Al2O3 layer on the (0001) surface of Al0.25Ga0.75N, N atom (bonded to 2 Al at 1.89 to 1.90 Å and 2 Ga at 1.96 to 1.97 Å; 3.2 Å from the defect's centre; 4.1 Å into the Al0.25Ga0.75N from the interface at the Ga face (0001) of Al0.25Ga0.75N) at an N vacancy (charge 0; spin moment 1 μB; 4.0 Å into the Al0.25Ga0.75N from the interface at the Ga face (0001) of Al0.25Ga0.75N) in a stack
functional: PBEsol ΔSCF on HSE06 geometries
remark: atoms' shifts narrowly missed their lab check; one small model of the interface; the glass has partly ordered; the mean of any spin-split line
defect-induced shift in the N 1s binding energy of the same atom: -0.20 eV

Ru(0001) (clean surface), N atom (bonded to 2 C and Si; one of 2 alike) of intact adsorbed SiH2(NEt2)2, θ = 0.63 nm⁻²
functional: RPBE ΔSCF on r2SCAN+rVV10 geometries
remark: not checked against measurements; at best metastable, as a reacted form is lower
core-level N 1s binding-energy shift (relative to N bonded to 2 C and Si in gaseous SiH2(NEt2)2, after adding the adsorbate-free surface's work function): -0.27 eV

amorphous Al2O3 with 7.2 OH per nm², N atom (bonded to 2 C and W, and to Al of the surface) of intact adsorbed W(NtBu)2(NMe2)2, coverage 0.45 per nm²
functional: PBEsol ΔSCF on r2SCAN+rVV10 geometries
remark: not checked against measurements; one small patch, and a learned potential made the glass; the surface is metastable, as it has a lower form; at best metastable, as a reacted form is lower
core-level N 1s binding-energy shift relative to N bonded to 2 C and W in gaseous W(NtBu)2(NMe2)2: 0.21 eV

(2×1)-reconstructed Si(100) surface with one Si–OH and one Si–H per dimer, all Si–OH on the same side of the row, N atom (in a molecule with no bond to the surface; bonded to H and 2 C) of intact adsorbed imidazole, θ = 0.85 nm⁻²
functional: HSE06 ΔSCF on r2SCAN+rVV10 geometries
remark: not checked against measurements; the surface is metastable, as it has a lower form
core-level N 1s binding-energy shift (relative to N bonded to H and 2 C in gaseous imidazole): -0.55 eV

Al2SiO5 layer on the (0001) surface of GaN, N atom (bonded to 1 Si at 1.70 Å and 3 Ga at 2.02 to 2.08 Å; bonded to the added Si; 1.5 Å into the GaN from the interface at the Ga face (0001) of GaN) at a Ga dangling bond (backed by three N) with Si in place of the Ga (charge +2; 1.4 Å into the GaN from the interface at the Ga face (0001) of GaN) in a stack
functional: PBEsol ΔSCF on HSE06 geometries
remark: atoms' shifts narrowly missed their lab check; one small model of the interface
shift in the nitrogen 1s core-electron binding energy from its mean inside the pristine GaN: 1.59 eV
N 1s initial-state shift with respect to the average binding energy in the interior of the GaN without the defect: 1.44 eV
N 1s final-state shift vs. the average peak position in the interior of the pristine GaN: 0.15 eV

bare Si0.5Ge0.5(100), with buckled dimers (p(2×2)), N atom (in C2H6N; bonded to 2 C, and to Si of the surface) of reacted HfCp(NMe2)3 (split into C9H17HfN2 (on Ge) and C2H6N (on Si)), coverage 0.82 per nm²
functional: PBEsol ΔSCF on r2SCAN+rVV10 geometries
remark: not checked against measurements; one random arrangement of the alloy; other products may be lower
N 1s core-level shift (CLS) vs. N bonded to 2 C and Hf in gas-phase CpHf(NMe2)3, averaged over 3 such atoms: 0.07 eV

hafnium zirconium oxide HfZrO4 [Pc], pair made of a nitrogen-for-oxygen substitution and an yttrium-for-hafnium substitution, polar orthorhombic phase, Hf and Zr in alternate (001) planes, charge +2, on the O site with 2 Zr at 2.04 to 2.16 Å and 1 Hf at 2.13 Å, atom: N with 2 O at 1.46 to 1.48 Å and 2 Zr at 2.12 to 2.28 Å, part of the defect
functional: r2SCAN ΔSCF
remark: such values missed their lab check
N 1s core-level shift with respect to N_O in the -1 charge state: 6.23 eV
initial-state N 1s binding-energy shift with respect to the N_O defect with charge -1: 5.61 eV
final-state component of the N 1s CLS (vs. N_O with q = -1): 0.62 eV

a-InGaZnO4 with OH coverage of 6.9 nm⁻², N atom (in C12H33N4Zr; bonded to 2 C and Zr, and to Ga of the surface) of reacted Zr(NEtMe)4 (turned into C12H33N4Zr (with H from the slab, on Ga and O)), θ = 0.43 nm⁻²
functional: r2SCAN ΔSCF on r2SCAN+rVV10 geometries
remark: not checked against measurements; one small patch, and a learned potential made the glass; the surface is metastable, as it has a lower form; other products may be lower
shift in nitrogen 1s binding energy from that of nitrogen bonded to 2 C and Zr in gaseous tetrakis(ethylmethylamino)zirconium: 0.34 eV
initial-state part of the N 1s shift (relative to N bonded to 2 C and Zr in gaseous Zr(NEtMe)4): 1.12 eV
final-state (screening) part of the N 1s shift (relative to N bonded to 2 C and Zr in gaseous Zr(NEtMe)4): -0.78 eV

SiO2 on polar GaN surfaces, N atom (bonded to 1 Ge at 1.79 Å and 3 Ga at 1.97 to 2.01 Å; bonded to the added Ge; 1.6 Å into the GaN from the interface at the Ga face (0001) of GaN) at a Ga dangling bond (backed by three N) with Ge in place of the Ga (charge +2; 1.2 Å into the GaN from the interface at the Ga face (0001) of GaN) in a stack
functional: HSE06 ΔSCF
remark: atoms' shifts narrowly missed their lab check; one small model of the interface
shift in the nitrogen 1s core-electron binding energy from its mean inside the pristine GaN: 1.63 eV

bare, unpassivated (100) TiN, N atom (bonded to 2 C and Hf) of intact adsorbed Hf(NEtMe)4, θ = 0.56 nm⁻²
functional: r2SCAN ΔSCF on r2SCAN+rVV10 geometries
remark: not checked against measurements; the hole is probably overscreened in this small cell; a charge-transfer final state, so the main line may lie higher
core-level N 1s binding-energy shift (relative to N bonded to 2 C and Hf in gaseous Hf(NEtMe)4, after adding the adsorbate-free surface's work function): -1.34 eV
final-state (screening) part of the N 1s shift (relative to N bonded to 2 C and Hf in gaseous Hf(NEtMe)4, after adding the adsorbate-free surface's work function): -1.44 eV

Al2O3 layer on the (0001) surface of GaN, N atom (bonded to 3 Ga at 1.87 to 1.90 Å; 2.0 Å from the defect's centre; 4.1 Å into the GaN from the interface at the Ga face (0001) of GaN) at a Ga vacancy (charge +3; 3.4 Å into the GaN from the interface at the Ga face (0001) of GaN) in a stack
functional: HSE06 ΔSCF
remark: atoms' shifts narrowly missed their lab check; one small model of the interface; the glass has partly ordered; includes a wider rearrangement of the stack; atoms move off their sites
shift in the nitrogen 1s core-electron binding energy from its mean inside the pristine GaN: -0.76 eV

aluminum nitride AlN, pair made of a boron-for-aluminum substitution and a magnesium-for-aluminum substitution, charge -1, atom: N with 1 B at 1.59 Å, 2 Al at 1.89 to 1.90 Å and 1 Mg at 2.07 Å, 1.6 Å from the defect
functional: HSE06 ΔSCF on r2SCAN geometries
remark: such values missed their lab check
ΔBE(N 1s) vs. defect-free bulk: -0.79 eV

4H-SiC [P63mc], N on C's site next to Ti on Si's site, 4H polytype, charge +1, on the C site with 4 Si at 1.88 to 1.90 Å and the Si site with 4 C at 1.88 to 1.89 Å, atom: N with 3 Si at 1.86 to 1.87 Å and 1 Ti at 2.03 Å, part of the defect
functional: HSE06 ΔSCF on r2SCAN geometries
remark: such values missed their lab check
N 1s core-level shift with respect to N_C in the +1 charge state: -0.48 eV

Pd(111) (clean surface), N atom (in NH2; bonded to 2 H, and to 2 Pd of the surface; one of 2 alike) of the adsorbed product of the step N2H4 → NH2* + NH2* (N2H4 dissociates at its N-N bond), θ = 0.95 nm⁻²
functional: PBEsol ΔSCF on r2SCAN+rVV10 geometries
remark: not checked against measurements; the product may have lower forms
N 1s binding energy shift with respect to N bound to 2 H and another N in gaseous N2H4 (adsorbate-free surface's work function added): -2.68 eV

Rh(111) (clean surface), N atom (in C2H6N; bonded to 2 C, and to 2 Rh of the surface) of the adsorbed product of the step SiMe3(NMe2) → SiMe3* + NMe2*, θ = 1.01 nm⁻²
functional: r2SCAN ΔSCF on r2SCAN+rVV10 geometries
remark: not checked against measurements; the product may have lower forms
core-level N 1s binding-energy shift (relative to N bonded to 2 C and Si in gaseous SiMe3(NMe2), after adding the adsorbate-free surface's work function): -0.21 eV
initial-state term of the nitrogen 1s core-level shift (CLS) after adding the adsorbate-free surface's work function, taking nitrogen bonded to 2 C and Si in an isolated (CH₃)₃SiN(CH₃)₂ molecule as zero: 3.31 eV
N 1s final-state shift relative to N bonded to 2 C and Si in gas-phase DMATMS (vacuum-referenced by adding the adsorbate-free surface's work function): -3.52 eV

α-cristobalite SiO2(101) with 4.9 single silanols per nm², N atom (in C4H12NO3Si; bonded to 2 C and Si; accepting an H bond from O) of the adsorbed product of the step O-SiH2(NEt2)* + O3 → O-SiH(NEt2)(OOOH)* (earlier: SiH2(NEt2)2 binds at O-H and loses NEt2 as HNEt2), coverage 0.61 per nm²
functional: r2SCAN ΔSCF on r2SCAN+rVV10 geometries
remark: not checked against measurements; the product may have lower forms
core-level N 1s binding-energy shift relative to N bonded to 2 C and Si in gaseous SiH2(NEt2)2: 0.82 eV
initial-state part of the N 1s shift (relative to N bonded to 2 C and Si in gaseous SiH2(NEt2)2): 1.44 eV
final-state (screening) part of the N 1s shift (relative to N bonded to 2 C and Si in gaseous SiH2(NEt2)2): -0.62 eV